Simulation summary

* amorphous In-Ga-Zn oxide (In:Ga:Zn = 1:3:6), O atom (bonded to 1 Ga and 2 Zn; 3.30 Å from the defect) at an O vacancy (charge 0; the missing O was bonded to 1 Ga and 3 Zn; nearest metals Ga at 1.6 Å, Zn at 1.7 Å, Zn at 1.8 Å, Zn at 2.7 Å and Zn at 3.0 Å): HSE06 on r²SCAN geometries (remark: such values missed their lab check; a learned potential made the glass) quadrupole coupling C_Q of ¹⁷O 4.54 MHz
* amorphous In-Ga-Zn oxide (In:Ga:Zn = 3:2:1), O atom (bonded to 2 In, 1 Ga and 1 Zn; to 1 In, 1 Ga and 1 Zn without the defect; 2.43 Å from the defect) at interstitial H (charge -1; as H on metal; nearest metals In at 1.9 Å, In at 1.9 Å, Zn at 2.3 Å, In at 2.7 Å and Ga at 3.3 Å): r2SCAN (remark: such values missed their lab check; a learned potential made the glass; usually not the lowest form at this charge) quadrupole coupling C_Q of ¹⁷O -2.42 MHz, field-gradient asymmetry η 0.86
* amorphous indium gallium zinc oxide with an atomic ratio of In:Ga:Zn = 3:1:1, O atom (bonded to 3 In and 1 Zn at 2.03 to 2.26 Å), pristine structure from quench run 6: r2SCAN (remark: such values missed their lab check; a learned potential made the glass) quadrupole coupling C_Q of ¹⁷O 2.53 MHz, field-gradient asymmetry η 0.61
* amorphous indium gallium zinc oxide with an atomic ratio of In:Ga:Zn = 10:1:1, O atom (bonded to 4 In; 2.75 Å from the defect) at an O vacancy (charge 0; the missing O was bonded to 4 In; nearest metals In at 1.8 Å, In at 2.0 Å, In at 2.4 Å, In at 2.7 Å and In at 3.9 Å): LAK on r²SCAN geometries (remark: such values missed their lab check; a learned potential made the glass) quadrupole coupling C_Q of ¹⁷O 3.52 MHz
* amorphous InGaZnO<sub>4</sub> cooled from the melt at 3 K/ps, O atom (bonded to 2 In and 2 Ga at 1.89 to 2.25 Å), pristine structure from quench run 6: r2SCAN (remark: such values missed their lab check; a learned potential made the glass) quadrupole coupling C_Q of ¹⁷O -2.40 MHz, field-gradient asymmetry η 0.88
* amorphous oxide of Ga and Zn in the atomic ratio 5:1, O atom (bonded to 3 Ga; 3.93 Å from the defect) at interstitial H (charge -1; as H on metal; nearest metals Ga at 1.5 Å, Ga at 2.5 Å, Ga at 2.8 Å, Ga at 2.9 Å and Ga at 2.9 Å): LAK on r²SCAN geometries (remark: such values missed their lab check; a learned potential made the glass; usually not the lowest form at this charge; includes a lasting rearrangement of the glass) quadrupole coupling C_Q of ¹⁷O 4.95 MHz
* amorphous oxide of Ga and Zn in the atomic ratio 2:1, O atom (bonded to 1 Ga and 2 Zn; 2.97 Å from the defect) at interstitial H (charge +1; as a hydroxyl; nearest metals Ga at 2.4 Å, Zn at 2.5 Å, Zn at 2.6 Å, Ga at 2.8 Å and Ga at 3.1 Å): LAK on r²SCAN geometries (remark: such values missed their lab check; a learned potential made the glass) quadrupole coupling C_Q of ¹⁷O 4.80 MHz
* amorphous indium gallium zinc oxide with an atomic ratio of In:Ga:Zn = 1:4:1, O atom (bonded to 2 In and 2 Ga at 1.87 to 2.21 Å), pristine structure from quench run 7: HSE06 on r²SCAN geometries (remark: such values missed their lab check; a learned potential made the glass) quadrupole coupling C_Q of ¹⁷O -2.91 MHz
* amorphous In-Ga-Zn oxide (In:Ga:Zn = 2:1:1), O atom (bonded to 4 In; 3.22 Å from the defect) at an O vacancy with one H 2.6 Å away (charge -1; as H on metal; the missing O was bonded to 1 In, 1 Ga and 2 Zn; the metals nearest to the vacant site are Ga at 1.6 Å, In at 1.7 Å, Zn at 2.2 Å, Zn at 2.3 Å and Zn at 3.6 Å): LAK on r²SCAN geometries (remark: such values missed their lab check; a learned potential made the glass; metals trap two of the electrons, and in HSE06 such forms are almost never as stable as charge +1) quadrupole coupling C_Q of ¹⁷O 1.81 MHz
* amorphous Ga-Zn oxide (Ga:Zn = 1:1), O atom (bonded to 2 Ga and 1 Zn; 3.99 Å from the defect) at interstitial H (charge -1; as a hydroxyl; nearest metals Ga at 2.5 Å, Zn at 2.6 Å, Zn at 2.8 Å, Zn at 2.8 Å and Ga at 3.1 Å): r2SCAN (remark: such values missed their lab check; a learned potential made the glass; metals trap two of the electrons; includes a lasting rearrangement of the glass) quadrupole coupling C_Q of ¹⁷O 4.58 MHz, field-gradient asymmetry η 0.33
* amorphous oxide of In and Ga in the atomic ratio 1:1, O atom (bonded to 1 In and 2 Ga; 2.96 Å from the defect) at interstitial H (charge -1; as a hydroxyl; nearest metals Ga at 2.4 Å, In at 2.7 Å, In at 2.8 Å, Ga at 3.0 Å and Ga at 3.1 Å): LAK on r²SCAN geometries (remark: such values missed their lab check; a learned potential made the glass; it may ionize in a larger cell; metals trap two of the electrons, and in HSE06 such forms are almost never as stable as charge +1) quadrupole coupling C_Q of ¹⁷O 3.95 MHz
* amorphous In-Ga-Zn oxide (In:Ga:Zn = 2:3:1), O atom (bonded to 1 In and 2 Ga; 2.91 Å from the defect) at an O vacancy holding two H (charge 0; as two H on metals; the missing O was bonded to 2 In and 2 Ga; nearest metals Ga at 2.2 Å, In at 2.3 Å, In at 2.4 Å, Ga at 2.5 Å and In at 3.4 Å): HSE06 on r²SCAN geometries (remark: such values missed their lab check; a learned potential made the glass) quadrupole coupling C_Q of ¹⁷O 5.78 MHz
* amorphous indium gallium zinc oxide with an atomic ratio of In:Ga:Zn = 2:1:3, O atom (bonded to 1 In, 1 Ga and 2 Zn; 3.78 Å from the defect) at interstitial H (charge -1; as a hydroxyl; nearest metals Zn at 2.4 Å, Ga at 2.5 Å, Ga at 2.5 Å, Ga at 2.6 Å and Zn at 3.3 Å): HSE06 on r²SCAN geometries (remark: such values missed their lab check; a learned potential made the glass; metals trap two of the electrons, and in HSE06 such forms are almost never as stable as charge +1; includes a lasting rearrangement of the glass; the sign means little, as η is near 1) quadrupole coupling C_Q of ¹⁷O -2.34 MHz
* amorphous oxide of In and Ga in the atomic ratio 1:5, O atom (of a hydroxyl; neighbours Ga at 1.87 Å (which has 4 O), In at 2.19 Å (5 O); H at 0.999 Å; 1.0 Å from the defect) at interstitial H (charge +1; as a hydroxyl; nearest metals Ga at 2.4 Å, In at 2.6 Å, Ga at 2.7 Å, Ga at 2.9 Å and Ga at 3.0 Å): LAK on r²SCAN geometries (remark: such values missed their lab check; a learned potential made the glass) quadrupole coupling C_Q of ¹⁷O 6.24 MHz, field-gradient asymmetry η 0.58
* glassy In<sub>2</sub>O<sub>3</sub>, O atom (bonded to 4 In; 2.87 Å from the defect) at an O vacancy holding two H (charge 0; as two H on metals; the missing O was bonded to 3 In; nearest metals In at 2.2 Å, In at 2.3 Å, In at 2.4 Å, In at 3.2 Å and In at 3.2 Å): HSE06 on r²SCAN geometries (remark: such values missed their lab check; a learned potential made the glass) quadrupole coupling C_Q of ¹⁷O 1.65 MHz
* amorphous indium gallium zinc oxide with an atomic ratio of In:Ga:Zn = 2:1:2, O atom (bonded to 2 In and 2 Zn at 1.96 to 2.26 Å), pristine structure from quench run 5: HSE06 on r²SCAN geometries (remark: such values missed their lab check; a learned potential made the glass) quadrupole coupling C_Q of ¹⁷O -3.26 MHz
* amorphous oxide of In and Zn in the atomic ratio 1:5, O atom (bonded to 1 In and 4 Zn at 2.02 to 2.28 Å), pristine structure from quench run 5: r2SCAN (remark: such values missed their lab check; a learned potential made the glass; the sign means little, as η is near 1) quadrupole coupling C_Q of ¹⁷O -1.55 MHz, field-gradient asymmetry η 0.92
* amorphous oxide of Ga and Zn in the atomic ratio 1:5, O atom (bonded to 1 Ga and 3 Zn; 3.96 Å from the defect) at an O vacancy (charge 0; the missing O was bonded to 1 Ga and 3 Zn; nearest metals Ga at 1.6 Å, Zn at 1.7 Å, Zn at 2.6 Å, Zn at 2.8 Å and Ga at 3.2 Å): LAK on r²SCAN geometries (remark: such values missed their lab check; a learned potential made the glass) quadrupole coupling C_Q of ¹⁷O -2.41 MHz
* amorphous oxide of In and Zn in the atomic ratio 1:2, O atom (bonded to 2 In and 2 Zn at 1.90 to 2.18 Å), pristine structure from quench run 7: HSE06 on r²SCAN geometries (remark: such values missed their lab check; a learned potential made the glass) quadrupole coupling C_Q of ¹⁷O 1.75 MHz
* amorphous oxide of In and Ga in the atomic ratio 1:2, O atom (bonded to 1 In and 3 Ga; 2.62 Å from the defect) at an O vacancy holding two H (charge 0; as two H on metals; the missing O was bonded to 3 Ga; nearest metals Ga at 1.9 Å, Ga at 2.3 Å, Ga at 2.4 Å, Ga at 2.9 Å and Ga at 3.0 Å): LAK on r²SCAN geometries (remark: such values missed their lab check; a learned potential made the glass) quadrupole coupling C_Q of ¹⁷O 3.07 MHz
* glassy Ga<sub>2</sub>O<sub>3</sub>, O atom (bonded to 3 Ga at 1.85 to 1.90 Å), pristine structure from quench run 5: r2SCAN (remark: such values missed their lab check; a learned potential made the glass) quadrupole coupling C_Q of ¹⁷O 6.15 MHz, field-gradient asymmetry η 0.12
* amorphous In-Zn oxide (In:Zn = 5:1), O atom (bonded to 3 In and 1 Zn at 1.92 to 2.22 Å), defect-free, quenched sample 4: r2SCAN (remark: such values missed their lab check; a learned potential made the glass) quadrupole coupling C_Q of ¹⁷O -2.03 MHz, field-gradient asymmetry η 0.87
* amorphous oxide of In and Ga in the atomic ratio 2:1, O atom (bonded to 2 In and 1 Ga; 2.55 Å from the defect) at an O vacancy (charge 0; the missing O was bonded to 2 In and 2 Ga; nearest metals In at 1.7 Å, Ga at 1.7 Å, In at 2.1 Å, Ga at 2.9 Å and Ga at 3.6 Å): r2SCAN (remark: such values missed their lab check; a learned potential made the glass; includes a lasting rearrangement of the glass) quadrupole coupling C_Q of ¹⁷O 5.41 MHz, field-gradient asymmetry η 0.33
* amorphous indium gallium zinc oxide with an atomic ratio of In:Ga:Zn = 5:1:6, O atom (bonded to 1 In, 1 Ga and 1 Zn at 1.82 to 2.16 Å), pristine structure from quench run 6: r2SCAN (remark: such values missed their lab check; a learned potential made the glass) quadrupole coupling C_Q of ¹⁷O 3.10 MHz, field-gradient asymmetry η 0.56